First-principles data

PBE gives tetragonal Ni₃Co₃Fe₂ (No. 115) (-1% (001) biaxial strain) a strain component in the direction normal to (001) of 1.189 %. PBEsol predicts that tetragonal lead hafnate (No. 87) (+2% (001) biaxial strain) has a strain component in the direction normal to (001) of -0.625 %. PBE gives tetragonal NiCo₂Fe₃ (No. 123) (+3% (001) biaxial strain) a strain component in the direction normal to (001) of -4.431 %. PBEsol predicts that tetragonal Ti₂LaKO₆ (No. 121) (+1.5% (001) biaxial strain) has a strain component in the direction normal to (001) of -1.061 %. PBEsol gives tetragonal hafnium titanate (No. 119) (-2.4% (001) biaxial strain) a strain component in the direction normal to (001) of 3.538 %. PBE gives NaTmO2 (I41/amd) (+3% biaxial strain in the (001) plane) a strain component in the direction normal to (001) of -2.841 %. PBEsol predicts that SrRuO3 (I4/mcm) (+2.25% biaxial strain in the (001) plane) has a strain component in the direction normal to (001) of -3.113 %. PBE predicts that tetragonal TiRuSr₂O₆ (No. 123) (-0.8% (001) biaxial strain) has a strain component in the direction normal to (001) of 0.513 %.